## Al(CH<sub>3</sub>)<sub>2</sub>BrCl* + ZrBr<sub>3</sub>* → Zr(CH<sub>3</sub>)Br<sub>3</sub>* + Al(CH<sub>3</sub>)BrCl* over Al-terminated ZrAl<sub>3</sub>(110) in the D0_23 structure
RPBE//rev-vdW-DF2 results
remark: this method puts whole depositions too far uphill
energy of reaction with all species adsorbed separately: -0.52 eV

## LaAlO<sub>3</sub> in non-crystalline form, one H2 molecule, at the limiting aperture of a single model cell, centered 1.73 Å from the closest atom of the undeformed glass, with a nearest contact of 1.53 Å from diffusant H to network O
transition-state theory on r²SCAN+rVV10 results
remark: not checked against measurements; a learned potential made the glass; bonds of the glass change; for the intact gas, which may also react with the glass; the gas reacts beyond the saddle; uncertain by an order of magnitude or more; a real film may be far more permeable
decadic logarithm of the gas permeability coefficient in mol·m⁻¹·s⁻¹·Pa⁻¹ for that cell at infinite dilution and 25 °C: -38.3
decadic logarithm of the gas permeability coefficient in mol·m⁻¹·s⁻¹·Pa⁻¹ for that cell at infinite dilution and 200 °C: -29.2
decadic logarithm of the gas permeability coefficient in mol·m⁻¹·s⁻¹·Pa⁻¹ for that cell at infinite dilution and 400 °C: -24.7